First-principles data

DD-PBE0 on HSE06 geometries run on wurtzite aluminium nitride [P6_3mc], chromium-on-aluminum substitution (Cr_Al), charge -2, spin 5/2, about C3v symmetry, nucleus: Al with 4 N at 1.87 to 1.90 Å, 5.3 Å from the atom with the most spin, mean of 6 alike (remark: the isotropic part lacks core polarization) finished: ²⁷Al Fermi contact coupling A_iso = 1.33 MHz, axial part b of the aluminum-27 hyperfine interaction (A∥ = A_iso + 2b) = 0.17 MHz